Calculated properties

Zn on Si's site next to interstitial Ni in diamond cubic Si (Fd-3m) (charge 0, spin 1, about C3v symmetry, nucleus: Ni with 1 Zn at 2.30 Å and 6 Si at 2.48 to 2.59 Å, part of the defect and with the most spin) was studied in PBEsol on HSE06 geometries (remark: the ground state is unsure), where its ∫(ρ↑ − ρ↓) dV over the atom's Voronoi cell equals 0.464 electrons.

Silicon substituting for hafnium paired with a lithium interstitial in monoclinic HfO₂ (P2₁/c, No. 14) (charge 0, spin 1/2, about C1 symmetry, nucleus: Hf with 7 O at 2.04 to 2.24 Å, 3.37 Å from the atom with the most spin) was studied in DD-PBE0 on HSE06 geometries (remark: this charge is never the stable one), where its ∫(ρ↑ − ρ↓) dV over the atom's Voronoi cell equals 0.008 electrons.

Boron substituting for silicon paired with yttrium substituting for hafnium in zircon-type HfSiO₄ (charge -1, spin 1/2, about Cs symmetry, nucleus: Hf with 8 O at 2.06 to 2.45 Å, 2.2 Å from the atom with the most spin) was studied in HSE06, where its ∫(ρ↑ − ρ↓) dV over the atom's Voronoi cell equals -0.007 electrons, its local s-channel spin population (PAW-sphere projection) equals -0.001 electrons and its d-orbital spin population in the atom's PAW sphere equals -0.006 electrons.

C on Ge's site next to interstitial H in diamond-cubic Ge (Fd-3m) (at the measured lattice, charge 0, spin 1/2, about C3v symmetry, nucleus: Ge with 4 Ge at 2.44 to 2.45 Å, 7.74 Å from the atom with the most spin, mean of 3 alike) was studied in r2SCAN on HSE06 geometries, where its ∫(ρ↑ − ρ↓) dV over the atom's Voronoi cell equals 0.009 electrons.

Within PBEsol on HSE06 geometries, cobalt substituting for tin in rutile SnO₂ (charge 0, spin 1/2, about D2h symmetry, nucleus: Sn with 6 O at 2.06 to 2.07 Å, 5.74 Å from the atom with the most spin, mean of 8 alike) is found to have a ∫(ρ↑ − ρ↓) dV over the atom's Voronoi cell of 0.000 electrons.

Mg on Ga's site next to Mn on Ga's site in wurtzite GaN (P63mc) (charge -1, spin 2, about Cs symmetry, nucleus: Mg with 4 N at 2.03 to 2.09 Å, part of the defect, 3.13 Å from the atom with the most spin) was studied in HSE06, where its ∫(ρ↑ − ρ↓) dV over the atom's Voronoi cell equals 0.001 electrons and its local s-channel spin population (PAW-sphere projection) equals 0.001 electrons.

Magnesium substituting for hafnium paired with tungsten substituting for hafnium in ordered Hf₀.₅Zr₀.₅O₂ (Pc, No. 7) (polar orthorhombic phase, Hf and Zr in alternate (001) planes, charge +1, spin 1/2, about C1 symmetry, nucleus: W with 7 O at 1.77 to 2.27 Å, part of the defect, 3.77 Å from the atom with the most spin) was studied in HSE06, where its ∫(ρ↑ − ρ↓) dV over the atom's Voronoi cell equals 0.000 electrons.

Within HSE06, germanium substituting for silicon paired with vanadium substituting for silicon in 4H-SiC (4H polytype, charge 0, spin 1/2, on the hexagonal site of Si and the quasi-cubic site of Si, about Cs symmetry, nucleus: V with 4 C at 1.95 to 1.98 Å, part of the defect and with the most spin) is found to have a ∫(ρ↑ − ρ↓) dV over the atom's Voronoi cell of 1.016 electrons, a local s-channel spin population (PAW-sphere projection) of 0.009 electrons and a d-orbital spin population in the atom's PAW sphere of 0.991 electrons.

Interstitial Zn in zinc-blende SiGe (F-43m) (an ordered alloy, charge +1, spin 1/2, about Td symmetry, nucleus: Si with 4 Ge at 2.40 Å, 7.22 Å from the atom with the most spin, mean of 4 alike) was studied in HSE06, where its ∫(ρ↑ − ρ↓) dV over the atom's Voronoi cell equals 0.001 electrons and its local s-channel spin population (PAW-sphere projection) equals 0.001 electrons.

Cl on O's site next to Si on Al's site in alpha-Al2O3 (R-3c) (charge -1, spin 1/2, about C1 symmetry, nucleus: Si with 3 O at 1.84 to 2.03 Å, part of the defect and with the most spin) was studied in DD-PBE0 on HSE06 geometries, where its ∫(ρ↑ − ρ↓) dV over the atom's Voronoi cell equals 0.553 electrons.

Within DD-PBE0 on HSE06 geometries, ruthenium substituting for titanium in antiferrodistortive SrTiO₃ (charge 0, spin 1, about C1 symmetry, nucleus: Sr with 12 O at 2.65 to 2.87 Å, 3.39 Å from the atom with the most spin) (remark: some of the distortion may be the host's own) is found to have a ∫(ρ↑ − ρ↓) dV over the atom's Voronoi cell of 0.001 electrons.

N on P's site next to a vacancy of Ga in zinc-blende GaP (F-43m) (charge -2, spin 1/2, about C1 symmetry, nucleus: Ga with 4 P at 2.37 to 2.41 Å, 5.58 Å from the atom with the most spin) was studied in HSE06, where its ∫(ρ↑ − ρ↓) dV over the atom's Voronoi cell equals 0.028 electrons, its local s-channel spin population (PAW-sphere projection) equals 0.003 electrons, its local p-channel spin population (PAW-sphere projection) equals 0.017 electrons and its d-orbital spin population in the atom's PAW sphere equals 0.006 electrons.

Within r2SCAN on HSE06 geometries, a rhodium interstitial in beta-Si₃N₄ (charge +2, spin 1/2, about Ci symmetry, nucleus: N with 3 Si at 1.78 to 1.80 Å and 1 Rh at 2.29 Å, 2.29 Å from the atom with the most spin, mean of 2 alike, the lower in isotropic coupling's size of 2 such) is found to have a ∫(ρ↑ − ρ↓) dV over the atom's Voronoi cell of 0.002 electrons.

A substitutional germanium dopant paired with a substitutional oxygen dopant in diamond (C) (charge +1, spin 1/2, about Cs symmetry, nucleus: C with 4 C at 1.53 to 1.54 Å, 3.7 Å from the atom with the most spin, mean of 2 alike) was studied in r2SCAN on HSE06 geometries, where its ∫(ρ↑ − ρ↓) dV over the atom's Voronoi cell equals 0.011 electrons.

Within HSE06, oxygen substituting for arsenic paired with tellurium substituting for arsenic in GaAs (gallium arsenide) (charge +1, spin 1/2, about C1 symmetry, nucleus: Ga with 1 O at 1.97 Å, 2 As at 2.44 to 2.48 Å and 1 Te at 2.74 Å, 3.84 Å from the atom with the most spin) (remark: this charge is never the stable one) is found to have a ∫(ρ↑ − ρ↓) dV over the atom's Voronoi cell of 0.033 electrons, a local s-channel spin population (PAW-sphere projection) of 0.008 electrons, a local p-channel spin population (PAW-sphere projection) of 0.009 electrons and a d-orbital spin population in the atom's PAW sphere of 0.001 electrons.

Within DD-PBE0 on HSE06 geometries, antisite indium on the phosphorus sublattice in InP (indium phosphide) (charge +2, spin 1, about C3v symmetry, nucleus: In with 4 P at 2.55 to 2.59 Å, 6.3 Å from the atom with the most spin, mean of 3 alike) (remark: the ground state is unsure) is found to have a ∫(ρ↑ − ρ↓) dV over the atom's Voronoi cell of 0.011 electrons.